Y2InAl (Amm2) was studied in DFT-PBEsol, where its lowest optical phonon at the zone centre (negative if imaginary) equals 92.23 cm⁻¹, its electron-phonon coupling constant λ equals 0.388 and its electrons' mean free path at 300 K equals 3.648 nm. B20 PdAl was studied in DFT-PBEsol, where its density equals 7.760 g/cm³, its mean distance to the nearest neighbour equals 2.548 Å, its lattice constant a equals 4.851 Å and its mean distance from the Al site to its 13 nearest neighbours equals 2.784 Å. Experimentally, PdAl (P213) has a = 4.867 Å (FeSi type (B20), high-temperature phase). Experimentally, PdAl (rhombohedral, R-3) has a density of 7.75 g/cm³ (298 K, X-ray density, X-ray diffraction). tetragonal MoGe2 (+3% shear strain between [001] and [100]) was studied in DFT-PBEsol, where its lowest optical phonon at the zone centre (negative if imaginary) equals 184.7 cm⁻¹. Within GAM, CSi3 (P3m1, No. 156) is found to have an energy of formation of 0.4 eV per atom. Zn4InGaO7 (P63/mmc) (+1% uniaxial strain along [1-100]) was studied in DFT-PBEsol, where its energy relative to the unstrained cell equals 0.516 meV/atom and its uniaxial stress, positive in tension equals 1.418 GPa. trigonal Se (P3121, No. 152) (+3% uniaxial strain along [0001]) was studied in rVV10, where its lowest optical phonon at the zone centre (negative if imaginary) equals 111.2 cm⁻¹, its mean lattice thermal conductivity at 300 K equals 2.839 W/(m K), its lattice thermal conductivity across the c axis at 300 K equals 1.671 W/(m K), its lattice thermal conductivity along the c axis at 300 K equals 5.175 W/(m K) and its mean lattice thermal conductivity at 300 K with a single isotope of each element equals 2.908 W/(m K). When unstrained Se (A8, P3121) is measured, the thermal conductivity is 4.52 W/(m K) (along c). When unstrained Se (P3121) is measured, the thermal conductivity is 2.04 W/(m K) (300 K). When unstrained Se (gray, P3121) is measured, the thermal conductivity is 1.31 W/(m K) (in the basal plane, 300 K). Within r2SCAN+SOC, hexagonal antiperovskite Ba3NBi is found to have an energy of formation of -1.0 eV per atom. Within PBEsol on HSE06 bands + SOC, InGaAlN3 (P3m1, No. 156) (+1% uniaxial strain along [0001]) is found to have an electron mobility at 300 K (mean over directions) of 1371 cm²/(V s), an electron mobility at 300 K (along the stress) of 1564 cm²/(V s), an electron mobility at 300 K (across the stress, on average) of 1275 cm²/(V s), a hole mobility at 300 K (mean over directions) of 28.95 cm²/(V s), a hole mobility at 300 K (along the stress) of 2.566 cm²/(V s) and a hole mobility at 300 K (across the stress, on average) of 42.14 cm²/(V s).